Calculated properties

vdW-DF2 gives Co2Pt [Fd-3m] (parallel spin alignment) an electronic density of states near the Fermi level (within about 0.2 eV) of 1.624 states/eV per atom, a spin polarization near E_F of -83.59 % and a highest spin magnetic moment among all atomic sites of 1.809 μB.